We ran HSE06 + SOC on the InAs/In₀.₅Al₀.₁₈₇₅Ga₀.₃₁₂₅As₀.₂₅P₀.₁₈₇₅Sb₀.₅₆₂₅ heterojunction on Al₀.₂₅Ga₀.₇₅Sb(110) and found that its conduction band lineup (second layer measured from the first layer) is 0.606 eV, its valence band lineup (first layer measured from the second layer) is -0.293 eV, its theoretical energy gap of the first layer is 0.224 eV and its theoretical energy gap of the second layer is 0.538 eV.
When YZn(110)/SrCu₂O₂(100) is calculated with r2SCAN+rVV10 (remark: this method failed a lab check: work of separation), the interface separation energy is 1.87 J/m^2.
We ran r2SCAN meta-GGA on HfGa3 on c-BN(001) and found that its energy per unit interface area is 3.62 J/m^2.
When the Au₂O₃(100)/CdF₂(111) interface is calculated with r2SCAN+rVV10 with HSE06 band edges, the valence band lineup (film measured from the substrate) is 2.12 eV and the conduction band lineup (film measured from the substrate) is -0.60 eV.
When InAs(110)/CaH₂(001) is calculated with r2SCAN+rVV10, the interface separation energy is 0.86 J/m^2, the shortest film–substrate distance is 1.93 angstrom and the interface dipole Δ is 1.86 eV.
When the In₀.₈₁₂₅Ga₀.₁₈₇₅As₀.₉₃₇₅Sb₀.₀₆₂₅/In₀.₃₁₂₅Al₀.₆₈₇₅As₀.₇₅Sb₀.₂₅ heterojunction on InAs(001) is calculated with HSE06 + SOC, the conduction band lineup (second layer measured from the first layer) is 0.892 eV, the valence band lineup (first layer measured from the second layer) is 0.042 eV, the theoretical energy gap of the first layer is 0.217 eV and the theoretical energy gap of the second layer is 1.152 eV.
When BaAg₂(011)/Ni₃S₂(213̄1) is calculated with r2SCAN+rVV10, the interface separation energy is 1.38 J/m^2, the shortest film–substrate distance is 2.65 angstrom and the ΔΦ (film relative to the substrate) is -3.00 eV.
We ran r2SCAN+rVV10 on WSi₂(110)/VRh₃(111) and found that its interface separation energy is 5.25 J/m^2, its shortest film–substrate distance is 2.49 angstrom and its ΔΦ (film relative to the substrate) is -0.84 eV.
We ran r2SCAN+rVV10 on BaZrO₃(110)/NiAl(110) (remark: it rests on a soft mode; this method missed its lab check) and found that its static ε_zz of the film (z along the normal) is 48.6.
When V₃Ge(100)/AlSb(110) is calculated with r2SCAN+rVV10, the shortest film–substrate distance is 2.54 angstrom and the interface dipole Δ is -0.72 eV.
We ran r2SCAN+rVV10 on Pm-3m SrTiO3(110) on P63/mmc LiO(11-20) and found that its interface separation energy is 1.69 J/m^2, its shortest film–substrate distance is 1.74 angstrom and its interface dipole Δ is 1.54 eV.
We ran r2SCAN+rVV10 on Pbcn FeAl3Si2(100) on P21/c ZrO2(110) and found that its shortest film–substrate distance is 1.78 angstrom and its interface dipole Δ is 1.62 eV.
We ran r2SCAN+rVV10 with HSE06 band edges on Fddd TiSi2(111) on P31c Si3N4(10-10) (remark: this method failed a lab check: a barrier's change between two metals on one substrate) and found that its Schottky barrier to the conduction band is 3.59 eV and its Schottky barrier to the valence band is 2.55 eV.
We ran r2SCAN+rVV10 with HSE06 band edges on the Ge(110)/BAsO₄(100) interface and found that its valence band lineup (film measured from the substrate) is 6.27 eV and its conduction band lineup (film measured from the substrate) is 0.19 eV.
When TiSi(001)/Bi₂Se₃(0001) is calculated with r2SCAN+rVV10 (remark: this method failed a lab check: work of separation), the interface separation energy is 0.91 J/m^2.
We ran r2SCAN+rVV10 on Y₃TaO₇(100)/GeS(001) and found that its interface separation energy is 1.08 J/m^2, its shortest film–substrate distance is 1.85 angstrom and its interface dipole Δ is -2.41 eV.
When hydrogen interstitial defect at the interface of SiO₂ with silicon (111), abrupt model (0.65 x 10^14 cm^-2) is calculated with r2SCAN meta-GGA (remark: another sort of site lies lower; an idealized interface; this method failed its lab check), the interfacial segregation energy (Si bulk reference) is -0.30 eV and the electron potential energy step due to the dopant, SiO₂ side minus Si side is 0.00 eV.
When a film of Sn(100) on CaWO₄(112) (scheelite structure) is calculated with r2SCAN+rVV10 with HSE06 band edges, the Schottky barrier to the conduction band is 1.37 eV.
When Pnnm RuP2(101) on Cmcm SnSe(010) is calculated with r2SCAN+rVV10, the interface separation energy is 1.33 J/m^2, the shortest film–substrate distance is 2.66 angstrom and the interface dipole Δ is 0.76 eV.
We ran r2SCAN+rVV10 with HSE06 band edges on TiNBr on ZrNBr (remark: this method failed a lab check: barrier for holes) and found that its valence band lineup (bottom layer measured from the top layer) is -0.054 eV.
We ran r2SCAN with HSE06 band edges on the α-FeSi₂/Si(110) contact, with H segregated at the interface (remark: this method failed its lab check) and found that its Schottky barrier to the conduction band is 0.44 eV and its Schottky barrier to the valence band is 0.68 eV.
When the YN(100)/SrTiO₃(100) interface is calculated with r2SCAN+rVV10 with HSE06 band edges, the valence band lineup (film measured from the substrate) is 1.57 eV and the conduction band lineup (film measured from the substrate) is -0.70 eV.
When Y2In on c-BN(110) is calculated with r2SCAN meta-GGA, the energy per unit interface area is 1.88 J/m^2.
When Co₃Sr deposited on Al₂O₃ is calculated with r2SCAN meta-GGA (remark: a learned potential made the glass; this method failed a lab check: effective work function on HfO₂), the gate electrode EWF is 3.271 eV.